Computed values

Q: What does r2SCAN ΔSCF on r2SCAN+rVV10 geometries give for a Se atom (bonded to 2 H, and to Al of the surface) of intact adsorbed H2Se on bare (0001) surface of α-Al2O3 (areal coverage of 0.73 per square nanometer) (remark: its lab check passed, but had no case like this; its calibration, in a metal, may not carry over; at best metastable, as a reacted form is lower)?
A: The Se 3d5/2 binding energy (referenced to the vacuum level of the adsorbate-free surface, calibrated to one measured line) is 62.06 eV.